Computed values

crystal; symmetry; system; method; remark; result; measured
GaInAs₂; R3̄m, no. 166; -; r²SCAN-L; -; calculated VBM–CBM gap 0.00 eV; Ga0.5In0.5As (alloy, F-43m): band gap 0.81 eV
Ni₁₃Pd₂; P1̄, no. 2; -; DFT-PBEsol; -; net magnetization 0.60 Bohr magnetons per atom; -
MoPd; Pmma; +1.5% biaxial strain in the (100) plane; PET-OMAD-S (machine-learned potential); -; "strain-induced change in total energy 8.357 meV/atom; average in-plane stress (tensile positive) 5.851 GPa"; -
Cu3Ag; Pmmn; -; DFT-PBEsol; -; lowest ω_opt(Γ) (< 0 if imaginary) 85.65 cm-1; -
AlGaFe₆; P4/mmm, no. 123; -; AM05; -; net magnetization 1.71 Bohr magnetons per atom; -
SrZn2O3; Immm; -; rigid-ion Morse (force field); -; lowest ω_opt(Γ) (< 0 if imaginary) 99.02 cm-1; -
AuBa; Pnma, no. 62; [010] axis strained uniaxially by +1.5%; DFT (LDA); -; "DOS near E_F (about ±0.2 eV) 0.610 states/eV per atom; strain-induced change in total energy 0.702 meV/atom; tension-positive uniaxial stress 0.566 GPa"; -
GaIn₃Sr₂O₈; R3̄m, no. 166; -; DFT-HSE06; -; "lattice parameter along the a axis 6.654 Å; length of lattice vector c 15.75 Å; crystal density 5.917 g/cm3; average nearest-neighbor distance ⟨d_NN⟩ 2.134 Å"; -
Sr₅Se₄Te; I4/m, no. 87; -; rVV10; -; formation energy from the elements -2.03 eV atom⁻¹; -
PtNiCuAl; Pmmm; -; PET-OMat-S (machine-learned potential); -; lowest ω_opt(Γ) (< 0 if imaginary) 124.2 cm-1; -
MgCaRb₂Sb₂; I4mm, no. 107; -; PET-MAD-S 1.6 (machine-learned potential); -; "transverse sound velocity v_t of the polycrystalline aggregate 1.881 km/s; Debye temperature from elastic constants 185.9 K"; -
MoWS₂Te₂; P3̄m1, no. 164; -; r²SCAN+D3(BJ); -; "lattice parameter along the a axis 3.331 Å; length of lattice vector c 26.67 Å; crystal density 7.766 g/cm3; average nearest-neighbor distance ⟨d_NN⟩ 2.566 Å"; -
Ta₂Ge₃; C2/m, no. 12; -; DFT-r2SCAN; -; DOS near E_F (about ±0.2 eV) 0.261 states/eV per atom; -
Ti₄C₂TeSe; P6̄m2, no. 187; in the unit cell of Zr₄C₂TeSe; DFT-r2SCAN; -; bulk modulus K 51 GPa; -
C8H4N2S2; P21/c; at 4 GPa; DD-r²SCANH; -; calculated lowest direct bandgap 4.309 eV; -
C₄O₂Se₄; P2₁/c, no. 14; P = 6 GPa; HSE06+D3; -; "crystal density 4.326 g/cm3; average nearest-neighbor distance ⟨d_NN⟩ 1.494 Å; smallest first-neighbour distance of oxygen 1.206 Å; distance from oxygen to the furthest atom in its first coordination sphere 1.206 Å; volume change -25.61 %"; -
Fe3Co4Si2; P-3m1; -; DFT-HSE06; -; calculated VBM–CBM gap 0.00 eV; -
V₂MgSe₄; C2/m, no. 12; -; DFT-PBEsol; -; formation energy from the elements -0.87 eV atom⁻¹; -
Sc₂Sb₄O₈BrCl; I4/mmm, no. 139; -; DFT-HSE06; doubtful: it includes the strain energy of another functional's geometry; formation energy from the elements -2.01 eV atom⁻¹; -
C4H5ClN2O4; P21/c; at 6 GPa; DFT (LDA); doubtful; hole eff. mass (directional harmonic avg.) 4.727 mₑ; -
C4H5IN2O; P-1; at 4 GPa; r²SCAN+D3(BJ); -; hole eff. mass (directional harmonic avg.) 2.421 mₑ; -
Cu2ZnGaTe4; Ama2; -; DFT-r2SCAN; -; V/N 27.0 Å3/atom; -
Ni2Se3; Cmcm; on the lattice of Pd2Se3; vdW-DF-cx; doubtful: the gap is so narrow that the bands may be crossed or inverted; calculated VBM–CBM gap 0.12 eV; -
Al2Ga2N3As; P3m1; -2.4% uniaxial strain along [0001]; DFT (LDA); -; DOS near E_F (about ±0.2 eV) 0.089 states/eV per atom; -